Simulation summary

At the RPBE on rescaled r2SCAN geometries level, one P atom captured by the N monovacancy in TiN in Fm-3m, #225 (P in 6-fold Ti coordination) (remark: not checked against measurements; the small cell strains the interstitial, raising its energy) shows an interstitial P–vacancy binding energy without zero-point correction (positive = attractive) of 6.24 eV and a zero-point-corrected vacancy binding energy E_bind of interstitial P (ZPE from r2SCAN, positive when binding is favorable) of 6.24 eV. At the r²SCAN level, one P atom captured by the Ru monovacancy in RuO2 in P42/mnm, #136 (P in 6-fold O coordination) (remark: not checked against measurements; run without spin, though r2SCAN would give the crystal moments) shows an interstitial P–vacancy binding energy without zero-point correction (positive = attractive) of 5.48 eV and an interstitial P–vacancy binding energy including zero-point energy (positive = attractive) of 5.52 eV.